Simulation summary

MACE-MPA-0 (machine-learned potential) gives CuAu-ordered GaP$_{0.5}$As$_{0.5}$ (-0.8% biaxial strain in the (001) plane) a ΔE vs. the undeformed cell of 1.059 meV per atom and a mean in-plane stress (negative in compression) of -0.959 GPa. DFT (PBE) gives NbZrHf$_4$N$_6$ (No. 156) (-1.5% biaxial strain in the (0001) plane) (remark: doubtful) a ΔE vs. the undeformed cell of 7.647 meV per atom.